α-cristobalite SiO2(101) with a single-silanol density of 4.9 nm⁻², band of the Si-O stretch of O bonded to Hf and Si (mixed with the Hf-O stretch of O bonded to Hf and Si; one mode per cell) at the reacting site before the step O-HfBr3* + H2S → O-HfBr2(SH)* + HBr (earlier: HfBr4 binds at O-H and loses Br as HBr), simulation cell of 1.6 nm² | PBEsol (remark: such values missed their lab check in r2SCAN+rVV10) | ω_harm 1003 1/cm